MnCl3 (P3212), two-dimensional crystal, thickness 1 layer
functional: rVV10
remark: not the ground state
ionization potential: 6.8 eV

PtNiGeSi (P21/m)
functional: DFT (PBE)
lattice parameter a: 5.375 Å
b-axis lattice constant: 3.575 Å
lattice parameter c: 6.093 Å
density: 10.05 g/cm^3
⟨d_NN⟩: 2.387 Å
conventional unit cell angle β: 90.03 degrees

Zn3S2Se (P3m1), (11-20) surface, 3.9 Å film
functional: PBE0@PBE
ionization potential: 7.2 eV

Ta3NbO10 (Pm), N substituting for O (site 8 of 10), 10% N
functional: DFT (PBE)
remark: doubtful: the moment doesn't fit the electron count, so bands are partly filled on this k-mesh
calculated widest DOS gap near the Fermi level E_F: 0.824 eV
calculated gap between the highest occupied and lowest unoccupied levels: 0.000 eV

ordered In0.5Ga0.5S0.5Se0.5 (R3m), two-dimensional crystal, thickness 1 layer
functional: r2SCAN+D4
remark: doubtful
E_vac − E_CBM: 3.8 eV

antiperovskite Ca3SnO (Pm-3m)
functional: DFT (PBE)
B_0: 57 GPa

TiTaGe2Si2 (C2)
functional: DFT (PBEsol)
ΔH_f: -0.5 eV atom⁻¹

WN (P63/mmc), neutral W vacancy (site 2 of 2), 32-atom cell, N-rich
functional: DFT (PBEsol)
formation energy: -2.0 eV